First-principles data

According to HSE06, a (110)-oriented intermetallic Au7Ag2In2 surface in C2/m, #12 (12.4 Å thick film) has a calculated band gap of 0.0 eV.
At the rev-vdW-DF2 level, a neutral Sc-on-In antisite (site 2 of 3) in Sc3In3AlN7 in R3m (42-atom cell) shows a calculated maximum bandgap in the neighbourhood of the Fermi energy of 1.075 eV and a calculated energy gap between occupied and unoccupied states of 1.075 eV.
At the r2SCAN level, a silicon substitutional on carbon (next to 4 Nb and 2 V) in Nb4VC5 (niobium vanadium carbide) in C2/m, #12 (1 of 15 replaced) shows a density of states within about 0.4 eV of the Fermi energy of 0.376 states/eV per atom.
According to r2SCAN, a tin substitutional on arsenic in MgRuAs (magnesium ruthenium arsenide) in Pnma, #62 (1 of 8 replaced) has a density of states within about 0.4 eV of the Fermi energy of 0.406 states/eV per atom.